DFT results

Calculations on the gas-phase reaction LiCl → Li + Cl with ωB97M-V//PBE0-D3(BJ) (remark: not checked against measurements) yield a BDE at 298 K of 471.3 kJ/mol, a Gibbs energy change on reaction at 298 K and 1 bar of 444 kJ/mol, a Gibbs energy change on reaction at 500 K and 1 bar of 425 kJ/mol and a Gibbs energy change on reaction at 700 K and 1 bar of 406 kJ/mol.